Simulation summary

Crystal & System & Method & Remark & Calculated gap between the doped cell's filled and empty bands (at the sampled k-points) [eV] \\
\hline
hexagonal 2H-MoTe2 (P63/mmc) with Te sites 1% occupied by F (2.6×10²⁰ dopants/cm³) & bulk van der Waals crystal, ordered neutral dopants, lattice fixed at undoped-host r2SCAN+rVV10 values, m (Cs) site, without spin-orbit coupling & LAK on r2SCAN+rVV10 geometries & not checked against measurements; another form is close in energy, and other methods may prefer it; other states lie between the host-like edges & 0.723 \\
heavily vanadium-doped β-Ga2O3 (C2/m) with dopants occupying 4.17% of the gallium sites (1.6×10²¹ atoms/cm³) & periodically repeated neutral dopants, site with 6 O neighbors and point symmetry m, r2SCAN lattice constants of the pristine host, no SOC & TASK on r2SCAN geometries & not checked against measurements; other states lie between the host-like edges & 0.797 \\
hexagonal GaN (P63mc) with Bi substituting for 2.78% of the N atoms (1.2×10²¹ cm⁻³) & neutral dopants in a periodic supercell, undoped r2SCAN lattice parameters, without SOC & HSE06 on r2SCAN geometries & not checked against measurements; other states lie between the host-like edges & 1.630 \\
Pb-doped InGaZnO4 (R3m, 25% of Ga sites substituted, 3.1×10²¹ cm⁻³) & Ga and Zn ordered into separate layers, periodic impurities in the neutral charge state, lattice vectors from r2SCAN before doping, SOC off & HSE06 on r2SCAN geometries & not checked against measurements; a negative gap means that bands overlap; its carriers are neither clearly free nor bound & -0.491 \\
Ge-doped cubic BN (F-43m) with 3.12% of the N sites substituted (2.7×10²¹ cm⁻³) & ordered neutral dopants, r2SCAN lattice parameters of the pristine host, site symmetry 3m, spin-orbit coupling neglected & LAK on r2SCAN geometries & not checked against measurements; another form is close in energy, and other methods may prefer it; other states lie between the host-like edges & 0.599 \\
rutile GeO2 (P42/mnm) doped with Ta on 4.17% of the Ge sites (1.5×10²¹ cm⁻³) & neutral dopants in a periodic supercell, undoped r2SCAN lattice parameters, without SOC & HSE06 on r2SCAN geometries & not checked against measurements; other states lie between the host-like edges & 0.435 \\